1. Cu2InGaO4 (space group P-3m1), +2% uniaxial strain along [0001]: PBE (remark: doubtful: the gap is so narrow that the bands may be inverted) electron band mass 0.43 m₀
2. MnO2 (space group P42nm): PBE electron band mass 1.37 m₀
3. ordered WSe0.25Te1.75 (space group P3m1), -1% [1-100] uniaxial strain: rev-vdW-DF2 (remark: doubtful) electron band mass 0.46 m₀
4. rock salt AgCl, -0.75% [110] uniaxial strain: PBEsol+D3 electron band mass 0.25 m₀; vs experiment: unstrained AgCl (Fm-3m): electron mass = 0.43 m_e
5. monoclinic AlNbO4, +1% [001] uniaxial strain, lateral dimensions fixed: PBEsol (remark: doubtful) electron band mass 1.30 m₀
6. ordered BaZr0.5Ti0.5O3 (space group P4mm): PBEsol electron band mass 0.70 m₀
7. ordered Ga0.75Al0.25N (space group Pm): PBE+D3(BJ) electron band mass 0.20 m₀
8. h-BN, +1% [1-100] uniaxial strain: vdW-DF-cx electron band mass 0.46 m₀
9. Ag2PbO2 (space group C2/c), -2% [100] uniaxial strain: WC electron band mass 0.44 m₀
10. ordered CdS0.5Se0.5 (space group Cm), shear strain of +4.5% between the [100] and [010] directions: LDA electron band mass 0.07 m₀
11. PbAl2TiO6 (space group P4/mmm), at 5 gigapascals: PBE (remark: doubtful) electron band mass 1.16 m₀
12. ordered TlSn0.5Ge0.5Cl3 (space group Pm): r2SCAN (remark: doubtful) electron band mass 1.17 m₀
13. In6P5As (space group C222): r2SCAN electron band mass 0.06 m₀
14. AlCl3, 2D sheet, ε_biax = +2% in plane: r2SCAN (remark: doubtful) electron band mass 1.67 m₀
15. moschelite (HgI) (space group I4/mmm), +1.5% uniaxial strain along [100]: LAK electron band mass 0.21 m₀
16. CdSn3O4 (space group P4mm): PBE+D3(BJ) electron band mass 0.93 m₀
17. MoO3, 2D sheet, ε_biax = +0.75% in plane: PBE electron band mass 0.74 m₀
18. Ag2SnBr6 (space group Fm-3m): PBE+rVV10L electron band mass 0.48 m₀
19. ordered Si2.5Ge0.5N4 (space group Pm), +4.5% equibiaxial strain in (001): GFN1-xTB (tight binding) electron band mass 1.11 m₀
20. Al5InN6 (space group P4/mmm): r2SCAN electron band mass 0.42 m₀
21. Ge5SiN8 (space group I-4), -1% biaxial strain in the (001) plane: r2SCAN electron band mass 0.27 m₀
22. ordered Rb0.5Li0.5TaO3 (space group R32): PBEsol electron band mass 0.46 m₀
23. InAlO3 (space group C2/m): PBEsol electron band mass 0.29 m₀
24. ScPb2NbO6 (space group Amm2): vdW-DF (remark: doubtful) electron band mass 1.53 m₀